Within MACE-MPA-0 (machine-learned potential), substitutional Pb on the In site (PbIn) in rock-salt InTe (substituted fraction x = 1/16) is found to have a ΔE_sub of -0.10 eV.
Within r2SCAN+rVV10, substitutional Si on the Al site (SiAl) (site 1 of 4) in orthorhombic Al6As5Sb (space group Pmm2) (substituted fraction x = 1/12) (remark: doubtful) is found to have a ΔE_sub of 1.99 eV.